First-principles data

a-InGaZnO₄ with 6.9 OH/nm², reaction O-H* + O-AlMe2* → (O)2AlMe* + CH4 (later ligand exchange; following O-H* + AlMe3 → O-AlMe2* + CH4; the grafted Al is bonded to one O and one OH of the surface), surface cell area 1.16 nm² by transition-state theory on ωB97M-V//r²SCAN+rVV10 (remark: r2SCAN+rVV10 missed its lab check on barriers; one patch of a glass that a learned potential made) -> log10 of the rate constant of crossing the barrier in s⁻¹ (100 °C) -2.6, log10 of the rate constant of crossing the barrier in s⁻¹ (200 °C) 0.4, log10 of the rate constant of crossing the barrier in s⁻¹ (300 °C) 2.3, log10 of the rate constant of crossing the barrier in s⁻¹ (400 °C) 3.6